Calculated properties

Crystal; Space group; System; Functional; Remark; Result
silicon nitride (Si3N4); #176; β-Si3N4 type, pure shear stress on the (0001) plane in the [-12-10] direction; RPBE; "the same calculation in r2SCAN missed its lab check; the crystal gives way abruptly"; ideal shear strength τ_max (first peak of true stress vs. strain) 26.0 GPa
free-standing α-PbO2-type (Pbcn) TiO2(001) slab with 3 cation layers; -; pristine surface, indexed using lattice parameters 4.5, 5.5 and 4.9 Å; r2SCAN+rVV10; "not checked against measurements; these methods wrongly put other TiO2 phases below rutile"; "energy above the bulk P42/mnm rutile phase 837.4 meV per cation; excess energy of the underlying bulk polymorph over bulk rutile (P42/mnm) -26.6 meV per cation"
α-cristobalite SiO2 (101) with silanol number α_OH = 4.9 nm⁻² (single silanols); -; "surface O atom (bonded to Si, and to Hf of the adsorbate; 0.3 Å below the adsorbate-free surface's top heavy atom) beside the adsorbed product of the step O-Hf(OMe)3* → O-HfH(OMe)2* + H2C=O (earlier: Hf(OMe)4 monomer binds at O-H and loses OMe as MeOH), coverage = 0.61/nm2"; HSE06 ΔSCF on r2SCAN+rVV10 geometries; "its lab check passed, but had no case like this; the product may have lower forms"; "O 1s core-level binding energy (CLBE, from the surface's pre-adsorption vacuum level, aligned to one measured peak) 537.14 eV; O 1s CLS relative to the substrate component -0.81 eV"
substitutional Si on the Al site at the NiAl(110)/Ru(0001) coincidence interface; -; 0.93 nm² of interface per solute atom, supercell with 8:15 surface cells, rotation angle 30°, in-plane strains in Ru of -0.2% and -2.2%; r2SCAN; "this method missed its lab check; an idealized interface, with no sites tried inside the Ru; the conductor would break within itself first"; "change in ideal work of separation per segregant atom, Rice-Wang thermodynamic model, segregant on the NiAl fracture surface (negative if embrittling) -0.05 eV; areal change in work of separation caused by the solute (negative if embrittling), solute on the NiAl fracture surface -0.01 J/m²"
m-zirconia; -; interstitial hydrogen, N↑ − N↓ equivalent to 0 μB at q = +1 and 1 μB at q = 0; HISS; "one charge is never the lowest (negative U); such values missed their lab check"; vertical photoionization energy for electron emission from charge state 0 1.35 eV
a-In-Zn-O (In:Zn = 2:1) containing an F_i defect; -; charge -1, as a fluoride ion, with F bonded to Zn at 1.98 Å, Zn at 1.98 Å, In at 2.46 Å; r2SCAN; a learned potential made the glass; "harmonic wavenumber of the highest localised defect vibration (host immobilised) 418 cm-1; q_Bader of that F -0.79 e"
amorphous ternary oxide containing indium and zinc in a mole ratio of 1 to 1; -; "O atom (bonded to 3 In; to 4 In without the defect; 1.87 Å from the defect) at an O vacancy (charge +2; the missing O was bonded to 4 In; nearest metals In at 1.8 Å, In at 2.3 Å, In at 2.7 Å, In at 2.7 Å and In at 3.4 Å)"; r2SCAN; "not checked against measurements; a learned potential made the glass; the structure isn't a minimum in HSE06; includes a lasting rearrangement of the glass; without the cell's charged background, about 0.2 eV higher per unit of positive charge; with the core hole its sign may differ"; "initial-state O 1s core-level shift (CLS) from the mean O binding energy in the defect-free film -0.09 eV; initial-state O 1s core-level binding energy shift relative to the same atom in the defect-free structure -0.43 eV"
gaseous SiF3(OEt)⁻; -; doublet, anion of: ethoxytrifluorosilane; ωB97X-D3(BJ); the ion is at best metastable; "Hirshfeld charge of the silicon atom 0.24 e; lowest Hirshfeld partial charge on any F atom -0.32 e; most positive fluorine Hirshfeld atomic charge -0.27 e; Hirshfeld partial charge of the ethoxo group -0.38 e; Hirshfeld spin population ρ_spin(Si) 0.64; lowest Hirshfeld spin population (N_α − N_β) on one F atom 0.02"
amorphous oxide with a metal composition of In:Ga:Zn = 4:2:3; -; "Zn atom (bonded to 4 O; 3.19 Å from the defect) at interstitial H (charge -1; as a hydroxyl; nearest metals Zn at 2.5 Å, In at 2.7 Å, In at 2.7 Å, In at 2.9 Å and Ga at 3.1 Å)"; LAK on r2SCAN geometries; "such values missed their lab check; a learned potential made the glass; it may ionize in a larger cell; metals trap two of the electrons, and in HSE06 such forms are almost never as stable as charge +1"; ⁶⁷Zn NQCC (C_Q) -18.2 MHz
gas-phase reaction ZnH(OMe) → Zn(OMe) + H; -; -; ωB97M(2)//PBE0-D3(BJ); -; bond strength as the dissociation enthalpy at T = 298 K 340.1 kJ mol⁻¹
Si(100)-(2×1), with one NH2 and one H on each dimer, and every NH2 on the same side of the row; -; "band of the antisymmetric N-H stretch of NH2 bonded to Si (the higher in wavenumber of 2 such; one mode per cell) at the reacting site after the step N-H* + MoO2Cl2 → N-MoO2Cl* + HCl, 1.2 nm² cell"; rev-vdW-DF2; "not checked against measurements; the product may have lower forms"; I_IR per cell (E ⊥ surface) 0.8 km/mol
W-doped Σ11 (113)[1-10] symmetric tilt grain boundary in fcc Ir; -; ground-state solute position, one solute per 0.86 nm² of boundary; r2SCAN; -; "shortest W-Ir distance from the solute 2.64 Å; net Bader charge of the W solute 1.37 e; Voronoi cell volume of the W solute 14.0 Å³"